Calculated properties

MGGAC gives Ag4Al3 (space group Immm, #71) an average DOS within approximately ±0.4 eV of the Fermi level of 0.240 states/eV per atom.
rev-vdW-DF2 predicts that lutetium (space group P6_3/mmc, #194) has an average DOS within approximately ±0.2 eV of the Fermi level of 1.658 states/eV per atom and an average electron speed at the Fermi level of 2.999 10⁵ m/s.
GGA-PBEsol predicts that NiPtAs4 (space group P2_1/c, #14) has an average DOS within approximately ±0.4 eV of the Fermi level of 0.210 states/eV per atom, a highest Γ-point phonon frequency of the simulation cell of 283.3 cm-1 and a mixing energy relative to PtAs2 and NiAs2 in the Pa-3 structure of 16.32 meV per atom.
rSCAN predicts that Tl2ZrCl4IBr (space group Cm, #8) (remark: doubtful) has a directionally averaged hole effective mass (harmonic mean) of 1.298 m0.
HISS predicts that LiF (space group I4/mmm) has a calculated energy gap of 10.40 eV. Experimentally, LiF (rock salt, Fm-3m) has a band gap of 13.7 eV (mostly low-temperature values).
HSE06 predicts that niobium monosulfide (space group P-6m2, #187) has a lowest ω_opt(Γ) (< 0 if imaginary) of 372.8 cm-1.
LDA gives Au3In (space group P6_3/mmc, #194) an average DOS within approximately ±0.2 eV of the Fermi level of 0.343 states/eV per atom.
HISS predicts that FeCu4S4 (space group I-42m) (+2% uniaxial strain along [001]) has an average DOS within approximately ±0.2 eV of the Fermi level of 0.262 states/eV per atom, a spin polarisation of the electronic states near the Fermi level of 89.80 %, a largest local magnetic moment (spin contribution) of 3.699 Bohr magnetons, a ΔE vs. the undeformed cell of 1.277 meV per atom and a stress along the uniaxial loading direction (positive for tension) of 1.176 GPa.
r²SCAN predicts that VIr2Zn (space group P4/mmm) has a volumetric mass density of 15.20 g/cm³, an avg. NN distance rNN of 2.613 Å, a cell parameter a of 2.826 Å, a unit-cell parameter c of 6.851 Å and an average distance from the Ir site to its 14 nearest neighbors of 2.801 Å.
HSE06 predicts that InCdF3 (space group Pm-3m, #221) has a calculated lowest direct bandgap of 4.364 eV.
GGA-PBEsol predicts that NiTaO4 (space group I-4m2, #119) has a mean atomic volume of 11.4 Å³ per atom.
GAM predicts that PbZn2Te3 (space group Imm2, #44) (at the lattice parameters of HgZn2Te3) has a calculated energy gap of 0.98 eV.